{"formula": "near-interfacial Li_i defect in a SiO2/Si3N4 stack", "case": "3.2 Å into the amorphous SiO2 from interface 2, bonded to 3 O at charge +1", "xc": "r2SCAN", "remark": "one site in one model; shallow levels aren't counted", "stable charge across the gap of amorphous Si3N4 [e]": 1}